Computed values

| crystal | system | method | bond length r(Rh–C) (reactant 1, reacting bond) [angstrom] | Rh-C Mayer BO (reacting bond, reactant 1) | Hirshfeld charge q_Rh in reactant 1 [e] | length of the reacting Al–C bond in the second reactant [angstrom] | MBO of the reacting Al–C bond in reactant 2 | Hirshfeld charge on Al in the second reactant [e] |
|---|---|---|---|---|---|---|---|---|
| gas-phase ligand exchange Rh(MeCp)(chd) + Al(CH3)3 → Rh(CH3)(chd) + Al(MeCp)(CH3)2 | chd: 1,3-cyclohexadiene | ωB97X-D3(BJ) | 2.20 | 1.85 | 0.33 | 1.96 | 1.05 | 0.59 |